## rutile SnO2 (P42/mnm), Ru on Sn's site, charge +1, spin 3/2, about D2h symmetry, nucleus: Sn with 6 O at 2.04 to 2.12 Å, 3.2 Å from the atom with the most spin, mean of 2 alike
r²SCAN on HSE06 geometries results
N↑ − N↓ in the atom's Voronoi cell: 0.013 electrons

## the gas-phase protolysis WO(CH3O)3Cl + CH3OH → WO(CH3O)4 + HCl
PBE0-D3(BJ)//ωB97X-D3(BJ) results
remark: the same calculation in ωB97M-V missed its lab check on activation energies; the saddle lies below the separated products
enthalpy of the singlet transition state relative to the separated reactants at 298 K: -3.2 kJ/mol

## fluorinated monoclinic HfO2(-111), with 18.3 F per nm², one impact of a neutral 5 eV F atom, incident along the normal, aimed at a point 0.1 Å from the highest Hf atom, on a line that passes 0.54 Å from F 1.8 Å above the top and 0.10 Å from Hf at the top, slab at 0 K
r²SCAN molecular dynamics results
remark: the total energy wasn't well conserved; one trajectory, not a mean
E<sub>kin</sub> of the remaining atoms at the final time step (235 fs): 2.98 eV
ΔPE at the last time step (235 fs): 1.50 eV
final energy loss to the surrounding solid through damping after 235 fs: 0.63 eV

## HCOOH on Ru(0001) + 3.1 Me-amd/nm² precoverage, 1.59 nm² cell, Me-amd: N,N'-dimethylacetamidinate
RPBE//rev-vdW-DF2 results
remark: the same calculation in rev-vdW-DF2 missed its lab check on clean surfaces; the clean surface's cell may differ in width; it binds differently on the clean surface
ΔΔE_ads vs. clean surface (positive = weaker binding): 0.71 eV

## nickel (Fm-3m), self-supporting film (orientation (111), thickness 1 nm), number of atomic layers: 5, T: 300 K, transport axis: [10-1]
GGA-PBEsol results
remark: not checked against measurements
ballistic conductance per unit width at E − E<sub>F</sub> = -0.2 eV: 20.9 G₀/nm
ballistic conductance per unit width at E − E<sub>F</sub> = -0.1 eV: 21.2 G₀/nm
ballistic conductance per unit width at E − E<sub>F</sub> = +0.1 eV: 22.2 G₀/nm
ballistic conductance per unit width at E − E<sub>F</sub> = +0.2 eV: 20.5 G₀/nm

## antiferroelectric PZO, substitutional Fe impurity at the Pb site, site 4g, CN = 4 (O), d<sub>avg</sub> = 2.50 Å
r²SCAN with HSE06 band edges results
remark: less sure for a partly filled d or f shell; the host's gap is unsure; this method missed its lab check
double acceptor level (-1/-2) above E<sub>v</sub>: 3.39 eV
double acceptor level (-1/-2) below E<sub>c</sub>: 0.46 eV

## non-crystalline In<sub>2</sub>O<sub>3</sub>, O atom (bonded to 4 In; 3.07 Å from the defect) at an O vacancy (charge +2; the missing O was bonded to 4 In; nearest metals In at 2.1 Å, In at 2.1 Å, In at 2.6 Å, In at 3.0 Å and In at 3.5 Å)
LAK on r²SCAN geometries results
remark: such values missed their lab check; a learned potential made the glass
oxygen-17 quadrupolar coupling C_Q: 1.75 MHz

## titanium monosilicide (Pnma), chemical (antisite) disorder, LRO parameter η = 0.50 (η = 1 perfectly ordered, η = 0 random), spins initialized parallel
GGA-PBEsol results
remark: the lattice partly rebuilt itself on relaxing; a cell changed shape, which a film might not allow; relaxed without spin
Fermi-level DOS per atom: 0.70 states/(eV atom)
excess energy per atom over the defect-free crystal: 0.366 eV/atom

## bilayer of α-In2Se3-type Al2Se3 (fourfold side down) on α-In2Se3-type Al2Se3 (fourfold side up) in AcBbA BaAcB stacking, site letters run upward through the stack, cations lowercase and anions uppercase
HSE06 on r²SCAN+rVV10 geometries results
remark: not checked against measurements
theoretical energy band gap: 2.24 eV

## glassy MgSiO<sub>3</sub>, reaction Mg-O + H2 → Mg-H + H-O of one molecule with one Mg-O bond, d(Mg–O) = 2.02 Å, bond selected for a low-lying product, attacked Mg 5-fold coordinated by O, leaving O bonded to 1 Si and 2 Mg, angles 91°, 137° to the bond
PBE0-D3(BJ) on r²SCAN+rVV10 geometries results
remark: barely checked against measurements; a learned potential made the glass; other bonds change too; probably about 0.2 eV too low, to judge by coupled cluster on molecules; the search is unsure in glasses with a metal
barrier to reaction from the molecule's energetically most favourable state beside the bond: 2.21 eV

## amorphous indium-gallium oxide (2:1 In:Ga), In atom (bonded to 4 O and 1 H; to 5 O without the defect; 1.97 Å from the defect) at interstitial H (charge -1; as H on metal; nearest metals In at 1.9 Å, In at 2.0 Å, In at 2.3 Å, Ga at 3.2 Å and In at 3.3 Å)
r²SCAN results
remark: such values missed their lab check, which had only other elements; a learned potential made the glass; usually not the lowest form at this charge
¹¹⁵In C_Q: -219 MHz
asymmetry parameter η of the electric field gradient tensor: 0.63

## niobium monocarbide (Fm-3m), Sn diffusion by exchange with a vacancy, Nb-site substitutional–vacancy pair, vacancy also on the Nb site
PBEsol on r²SCAN geometries results
remark: not checked against measurements; the ideal crystal is unstable in this method; an upper bound; activation energies built on it missed their lab check
E<sub>m</sub> (3D): 5.01 eV
energy of the highest solute–vacancy exchange transition state above the lowest-energy solute–vacancy pair: 1.86 eV

## low quartz (silicon dioxide), C-Ga pair (C<sub>Si</sub>–Ga<sub>Si</sub>), most stable configuration of each charge state
r²SCAN results
remark: not checked against measurements
lowest principal value of the defect elastic dipole, q = -1, Fermi energy at the valence-band maximum (expansion positive): -6.6 eV
intermediate principal value of the elastic dipole tensor (positive = expansive) for charge state -1, Fermi level at the VBM: -5.0 eV
largest principal elastic dipole component, q = -1, Fermi level referenced to and set at the VBM (positive sign for lattice dilation): 0.5 eV

## Al(CH<sub>3</sub>)<sub>2</sub>Cl* dissociation to Al(CH<sub>3</sub>)Cl* + CH<sub>3</sub>* on Sc-precovered Al<sub>3</sub>Sc(111) (Al/Sc termination, 10.3 Sc adatoms nm⁻²), surface cell area 1.16 nm²
rev-vdW-DF2 results
remark: this method missed its lab check on clean surfaces' barriers; the barrier may be too high, as the path starts above the reactants' lowest state
apparent activation energy relative to the gas-phase reactant: -2.31 eV

## alpha-aluminum oxide (R-3c), F-La pair (F<sub>O</sub>–La<sub>Al</sub>), most stable configuration of each charge state
HSE results
remark: not checked against measurements
lowest principal value of the defect elastic dipole, q = -1, Fermi energy at the valence-band maximum (expansion positive): 15.6 eV
intermediate principal value of the elastic dipole tensor (positive = expansive) for charge state -1, Fermi level at the VBM: 44.9 eV
largest principal elastic dipole component, q = -1, Fermi level referenced to and set at the VBM (positive sign for lattice dilation): 47.2 eV

## gas-phase reaction [AlMeCl2]2 → 2 AlMeCl2
a collision-limit estimate on r²SCAN-D4//PBE0-D3(BJ) results
remark: not checked against measurements
upper limit of log10 k∞ (k∞ in s⁻¹) at 200 °C: 5.3
upper limit of log10 k∞ (k∞ in s⁻¹) at 300 °C: 7.8
upper limit of log10 k∞ (k∞ in s⁻¹) at 400 °C: 9.5

## bare Ag(111) surface, etch step CH3F(g) → CH3 (on 2 Ag) + F (on 3 Ag) (CH3F breaking its C-F bond), 1.15 nm² surface cell
transition-state theory on RPBE//r²SCAN+rVV10 results
remark: not checked against measurements
log10 of the reaction rate per free site (s⁻¹) from the gas at 1 Torr and 25 °C: -25.0
log10 of the reaction rate per free site (s⁻¹) from the gas at 1 Torr and 250 °C: -12.3
log10 of the reaction rate per free site (s⁻¹) from the gas at 1 Torr and 600 °C: -5.3

## amorphous indium-gallium oxide (1:1 In:Ga), Ga atom (bonded to 5 O; 3.52 Å from the defect) at an O vacancy holding one H (charge -1; as H on metal; the missing O was bonded to 2 In and 2 Ga; nearest metals Ga at 1.9 Å, In at 2.1 Å, In at 2.2 Å, Ga at 2.3 Å and Ga at 3.6 Å)
LAK on r²SCAN geometries results
remark: such values missed their lab check; a learned potential made the glass; metals trap two of the electrons, and in HSE06 such forms are almost never as stable as charge +1
C_Q(⁷¹Ga): -16.6 MHz

## bare amorphous InGaZnO4, recoil ejection of Zn from the surface, kick along the outward normal to the Zn atom, which has 3 Zn-O bonds to the surface and lies 1.55 Å below the highest atom, 1.16 nm² cell at 0 K
r²SCAN results
remark: a learned potential made the glass
mean length of its Zn–O bonds with the surface prior to the kick: 1.92 Å
QTAIM charge of the kicked Zn atom prior to the kick: 1.25 e
mean Bader charge on the bonded O neighbors before the kick: -1.24 e

## hafnon (hafnium orthosilicate), Ti-vacancy pair (Ti<sub>Hf</sub>–V<sub>O</sub>), charge -2, spin 1, about Cs symmetry, nucleus: O with 1 Si at 1.61 Å, 1 Hf at 2.06 Å and 1 Ti at 2.27 Å, 2.27 Å from the atom with the most spin, mean of 2 alike
HSE results
¹⁷O A-tensor eigenvalue of smallest magnitude: 0.32 MHz
¹⁷O principal hyperfine coupling constant (middle by magnitude): -0.40 MHz
¹⁷O A-tensor eigenvalue of largest magnitude: -3.72 MHz
core-polarisation term of the isotropic ¹⁷O HFCC: 0.63 MHz

## Zn_n (n = 2) on bare rutile-phase TiO<sub>2</sub>(110), no reaction with the surface
GGA-PBEsol results
remark: the same calculation in r2SCAN+rVV10 missed its lab check; depends on the slab's thickness
energy of the non-flat (heaped or upright) geometry referenced to the flat-lying geometry: 0.62 eV

## amorphous 1:1:4 indium-gallium-zinc oxide, O atom (bonded to 2 In and 2 Zn; 2.90 Å from the defect) at an O vacancy holding two H (charge 0; as two H on metals; the missing O was bonded to 2 In and 2 Zn; nearest metals In at 2.0 Å, Zn at 2.1 Å, Zn at 2.2 Å, In at 2.9 Å and Ga at 3.1 Å)
r²SCAN results
remark: such values missed their lab check; a learned potential made the glass
oxygen-17 quadrupolar coupling C_Q: -3.66 MHz
asymmetry parameter η of the electric field gradient tensor: 0.74

## amorphous In-Ga-Zn oxide (In:Ga:Zn = 3:2:1), O atom (bonded to 3 In and 1 Ga; 2.95 Å from the defect) at an O vacancy holding two H (charge 0; as two H on metals; the missing O was bonded to 2 In and 1 Ga; nearest metals Ga at 2.0 Å, In at 2.0 Å, In at 2.2 Å, Ga at 3.2 Å and Ga at 3.4 Å)
r²SCAN results
remark: such values missed their lab check; a learned potential made the glass
oxygen-17 quadrupolar coupling C_Q: 3.42 MHz
asymmetry parameter η of the electric field gradient tensor: 0.42

## gas-phase ligand exchange Rh(Me-amd)(CO)2 + GeH4 → RhH(CO)2 + GeH3N(C(CH3)(NCH3))(CH3), Me-amd: N,N'-dimethylacetamidinate
transition-state theory with Eckart tunneling on r²SCAN-D4//ωB97X-D3(BJ) results
remark: not checked against measurements
log₁₀ of the rate coefficient in cm³ molecule⁻¹ s⁻¹ at 100 °C in the high-pressure limit: -27.1
log₁₀ of the rate coefficient in cm³ molecule⁻¹ s⁻¹ at 200 °C in the high-pressure limit: -22.7
log₁₀ of the rate coefficient in cm³ molecule⁻¹ s⁻¹ at 300 °C in the high-pressure limit: -20.0
log₁₀ of the rate coefficient in cm³ molecule⁻¹ s⁻¹ at 400 °C in the high-pressure limit: -18.6

## amorphous indium-zinc oxide (5:1 In:Zn), In atom (neighbours O at 2.12, 2.13, 2.14, 2.15, 2.18 and 2.29 Å; nearest metal Zn at 3.09 Å), defect-free, melt-quenched sample 4
r²SCAN ΔSCF results
remark: not checked against measurements; a learned potential made the glass
In 3d XPS binding energy shift vs. the mean over In atoms in the defect-free film: -0.43 eV

## diffusion of the pair of substitutional Cl and a vacancy on Si sites along the Σ11 (113)[1-10] symmetric tilt grain boundary in fluorite CoSi2
r²SCAN results
remark: not checked against measurements
defect segregation energy with respect to bulk CoSi<sub>2</sub> (negative = bound): -2.31 eV

## Zn2SnO4 (P4122) with In on 3.12% of the Zn sites (7.7×10²⁰ cm⁻³), periodic array of neutral dopants, site beside 6 O, at the undoped r2SCAN lattice, site symmetry 2, no spin-orbit coupling
LAK on r²SCAN geometries results
remark: not checked against measurements; another form is close in energy, and other methods may prefer it
change in VBM energy due to doping, with the host atom cores as reference: -0.023 eV
spectral weight P<sub>Km</sub>(k) of the valence band edge state: 95 %
In-projected weight of the valence-band edge: 0.0 %
doping-induced conduction band edge shift (aligned at the host cores): -0.065 eV
spectral weight P<sub>Km</sub>(k) of the conduction band edge state: 100 %
atom-projected weight of In at the conduction band edge E<sub>C</sub>: 2.1 %

## amorphous 10:1:1 indium-gallium-zinc oxide, O atom (bonded to 2 In and 1 Ga; 3.47 Å from the defect) at interstitial H (charge -1; as a hydroxyl; nearest metals Ga at 2.5 Å, In at 2.7 Å, In at 2.9 Å, In at 2.9 Å and In at 2.9 Å)
LAK on r²SCAN geometries results
remark: such values missed their lab check; a learned potential made the glass; metals trap two of the electrons, and in HSE06 such forms are almost never as stable as charge +1
oxygen-17 quadrupolar coupling C_Q: 3.48 MHz

## 4H-SiC (P63mc), W on C's site, 4H polytype, hexagonal (h) C site, neutral, W relaxed off the site, like an interstitial beside a vacancy
PBEsol (partly with r²SCAN force constants) + T-matrix results
remark: not checked against measurements; from a small supercell, whose images affect the defect strongly
minimum resonant phonon-scattering frequency, sharp or broad, from the phase shifts δ(ω): 3.6 THz

## layered hexagonal polymorph of Al<sub>0.67</sub>Sc<sub>0.33</sub>N (kept unbuckled) containing 8.33% hafnium in its cation sublattice and 8.33% carbon in its anion sublattice, cell and ions relaxed to zero stress, single Al<sub>28</sub>Sc<sub>16</sub>Hf<sub>4</sub>C<sub>4</sub>N<sub>44</sub> SQS cell
DFT-LDA results
remark: not checked against measurements
relative energy (wurtzite phase = 0): 34.0 meV per formula unit

## reaction Rh(CH2CHCH2)(CO)2* → Rh(CH2CHCH2)(CO)* + CO* on Si-terminated MnP-type RhSi(011) (axes b < a < c) precovered with 20.2 Rh per nm², surface cell area 1.58 nm²
RPBE//rev-vdW-DF2 results
remark: the surface itself rearranges; the top lies below the separated reactants or products
apparent activation energy relative to the gas-phase reactant: -2.63 eV

## amorphous 4:1:1 indium-gallium-zinc oxide, In atom (neighbours O at 2.07, 2.09, 2.11, 2.14 and 2.15 Å; nearest metal In at 2.96 Å; 2.2 Å from the defect) at an O vacancy (charge +2; the missing O was bonded to 4 In; nearest metals In at 2.2 Å, In at 2.5 Å, In at 2.5 Å, In at 2.6 Å and In at 3.1 Å)
r²SCAN results
remark: such values missed their lab check, which had only other elements; a learned potential made the glass
¹¹⁵In C_Q: 177 MHz
asymmetry parameter η of the electric field gradient tensor: 0.78